With r2SCAN meta-GGA, we obtain for an O atom (bonded to 3 In and 1 Ga; 3.02 Å from the defect) at interstitial H (charge +1; as a hydroxyl; nearest metals Zn at 2.5 Å, Ga at 2.6 Å, Zn at 2.6 Å, In at 2.6 Å and In at 2.8 Å) in InGaZnO4 (amorphous, low density, 4.75 g/cm³) (remark: not checked against measurements; a learned potential made the glass; without the cell's charged background, about 0.2 eV higher per unit of positive charge; with the core hole its sign may differ) an initial-state O 1s core-level binding energy shift relative to the O average in the defect-free film of 0.62 eV and an initial-state O 1s core-level binding energy shift relative to the same atom in the defect-free structure of 0.30 eV.